DFT (PBEsol) run on SnSSe, sheet finished: ionization potential = 6.14 eV
HISS run on W2Mo3S2Se8, 2D slab finished: ionization potential = 5.88 eV
HSE06 hybrid DFT run on Pb5SSe3Te (100) (I4mm), 8.7 Å thick film finished: ionization potential = 4.87 eV
HSEsol run on Ag2AlF5, (010)-oriented film, approximately 14 Å thick, indexed in the ordered unit cell, with H on the outermost F sites finished: ionization potential = 6.55 eV
r²SCAN+D3(BJ) run on CdCl2-type CdBr2 (R-3m), 2D slab, 3-layer finished: ionization potential = 7.58 eV
WC run on Cd2ZnSeTe2 (010) (Cmc21), 3.8 Å thick film finished: ionization potential = 5.58 eV
r2SCAN meta-GGA run on CaCu2S2 (11-20) (P-3m1), 15.4 Å thick film finished: ionization potential = 4.01 eV
vdW-DF2 run on Cd3Zn2S3Te2 (010) (Cm), 4.2 Å thick film finished: ionization potential = 6.00 eV
HSE06 hybrid DFT run on PbSn2Se2Te (11-20) (P3m1), 4.3 Å thick film finished: ionization potential = 5.05 eV
DFT (PBEsol) run on Fr2PdBr6 (Fm-3m), (111) surface, 6.2 Å film finished: ionization potential = 6.07 eV
DFT (PBEsol) run on LaTeO4F (110) (C2/m), 11.8 Å thick film finished: ionization potential = 8.69 eV
DFT-LDA run on Bi2Se2Te (R3m), 2D slab, number of layers: 1 (remark: doubtful) finished: ionization potential = 5.57 eV
r2SCAN meta-GGA run on Cd2HgSe2Te (010) (Cm), 6.6 Å thick film finished: ionization potential = 5.61 eV
DFT-LDA run on CaS2O6 (R3), 2D slab, number of layers: 1 finished: ionization potential = 8.59 eV
r²SCAN+rVV10 run on AsP3 (Cm), sheet, 1 layer (remark: doubtful) finished: ionization potential = 6.30 eV
HSE12 run on MgPb2Se3 (10-10) (P-3m1), 3.6 Å thick film finished: ionization potential = 5.21 eV
r²SCAN+D3(BJ) run on MoSeTe, 2D slab finished: ionization potential = 5.20 eV
DFT (PBEsol) run on HCoOCl (11-20) (P63mc), 6.6 Å thick film finished: ionization potential = 5.45 eV
SCAN run on Cs2SiH6 (110) (Fm-3m), 11.8 Å thick film finished: ionization potential = 4.45 eV
r2SCAN meta-GGA run on Ge3O4, (010) film, about 12 Å thick, with S for the outermost O finished: ionization potential = 5.05 eV
WC run on RbAlO2 (110) (I-42d), 7.9 Å thick film finished: ionization potential = 4.48 eV
r2SCAN meta-GGA run on NaTaBr6 (C2/m), 2D slab, 2-layer finished: ionization potential = 7.26 eV
sX-LDA run on SrGa2Si2 (11-20) (P-3m1), 8.4 Å thick film (remark: doubtful: this k-mesh is coarse for a metal) finished: ionization potential = 3.48 eV
MS1 run on TaVO5 (100) (P4/n), 6.8 Å thick film finished: ionization potential = 7.70 eV
HLE16 run on Ag2SnSe3 (010) (Cmc21), 3.7 Å thick film finished: ionization potential = 6.74 eV
HSE06 hybrid DFT run on TiSe2, 2D slab finished: ionization potential = 5.36 eV
HISS run on Ga3As2Sb (10-10) (P31m), 6.2 Å thick film finished: ionization potential = 5.81 eV
BEEF-vdW run on InGaN2 (010) (Pmc21), 11.6 Å thick film finished: ionization potential = 5.08 eV
vdW-DF3-opt1 run on Rb2PdF3Cl (110) (Amm2), 8.9 Å thick film finished: ionization potential = 4.93 eV
N12-SX run on Hf3ZrS8, Se atom occupying a S lattice site (Se(S)) (next to 2 Hf and 1 Zr) in a sheet, 1/24 substitution finished: ionization potential = 6.93 eV
r2SCAN meta-GGA run on double perovskite Sr2CeIrO6 (010), 5.8 Å thick film finished: ionization potential = 4.25 eV
HSE06 hybrid DFT run on IrPTe (010) (Pca21), 18.2 Å thick film finished: ionization potential = 5.35 eV